DFT results

Compound; Symmetry; Theory; Result
Eu2BN2I; P21/m; r2SCAN shifted to the HSE06 gap; "refractive index at 589 nm (along b) 2.47; refractive index at 589 nm (at 39° from c) 2.50; refractive index at 589 nm (at 37° from a) 2.55"
Ag3NbSe2S2; Cmm2, #35; r2SCAN+rVV10 shifted to the HSE06 gap; "refractive index at 589 nm (along a) 2.68; refractive index at 589 nm (along b) 2.64; refractive index at 589 nm (along c) 2.65"
C4H14GaN; Pnma, #62; r2SCAN+rVV10 shifted to the HSE06 gap; "refractive index at 589 nm (along a) 1.60; refractive index at 589 nm (along b) 1.61; refractive index at 589 nm (along c) 1.59"
Li3AlBi2; Ibam, #72; r2SCAN shifted to the HSE06 gap; "refractive index at 589 nm (along a) 3.95; refractive index at 589 nm (along b) 4.50; refractive index at 589 nm (along c) 4.66"
C26H34N4O6S2; P-1, #2; r2SCAN+rVV10 shifted to the HSE06 gap; "refractive index at 589 nm (at 11° from c) 1.54; refractive index at 589 nm (at 31° from a) 1.82; refractive index at 589 nm (at 59° from b) 2.00"
Se2S; P1, #1; r2SCAN+rVV10 shifted to the HSE06 gap; "refractive index at 589 nm (perpendicular to the ab plane) 2.45; refractive index at 589 nm (at 43° from b) 2.81; refractive index at 589 nm (at 38° from a) 3.02"
MnCuAs; Pnma; r2SCAN shifted to the HSE06 gap; "refractive index at 589 nm (along a) 5.91; refractive index at 589 nm (along b) 4.75; refractive index at 589 nm (along c) 4.70"
Ti2TeSe6; C2/m, #12; r2SCAN+rVV10 shifted to the HSE06 gap; "refractive index at 589 nm (along b) 2.82; refractive index at 589 nm (at 33° from a) 3.11; refractive index at 589 nm (at 18° from c) 3.73"
BaOsO4I; C2/m, #12; r2SCAN+rVV10 shifted to the HSE06 gap; "refractive index at 589 nm (along b) 2.24; refractive index at 589 nm (along a) 2.28; refractive index at 589 nm (perpendicular to the ab plane) 2.72"
BiCdNpO6; P-31c, #163; r2SCAN shifted to the HSE06 gap with spin–orbit coupling; "refractive index at 589 nm (across c) 2.62; refractive index at 589 nm (along c) 2.56"
Cs3CeY3Se8; R-3m, #166; r2SCAN+rVV10 shifted to the HSE06 gap; "refractive index at 589 nm (across c) 2.59; refractive index at 589 nm (along c) 2.28"
Rb3PmAc2Se6; C2/m, #12; r2SCAN+rVV10 shifted to the HSE06 gap; "refractive index at 589 nm (perpendicular to the ab plane) 2.23; refractive index at 589 nm (along b) 2.36; refractive index at 589 nm (along a) 2.36"